Calculated properties

PBEsol run on YNi2CuGa4 (R-3m) finished: V/N = 15.0 Å³ per atom
PBEsol run on HoPtSi (Pnma) finished: V/N = 18.1 Å³ per atom
LDA run on Y5PdIn4 (110) surface (P4/mmm), 9.9 Å slab finished: density of states within about 0.2 eV of the Fermi energy = 0.788 states/eV per atom
r2SCAN run on Y2CS (P63/mmc) finished: E_f = -1.57 eV/atom